Calculations on the Ti3Cu4Ge2(10-10) surface in P-62m, #189 (film thickness 21.2 Å) with HSE06 yield a work function of 3.6 eV.

Calculations on the Nb4W5(100) surface in I4/mmm, #139 (film thickness 14.4 Å) with PBEsol yield a work function of 4.1 eV.

With r2SCAN, we obtain for the RhNi4(100) surface in I4/m, #87 (film thickness 8.4 Å) a work function of 4.7 eV.

With optB88-vdW, we obtain for the (010) surface of In2B2As3Sb in Cm (5.6 Å film) a work function of 4.9 eV.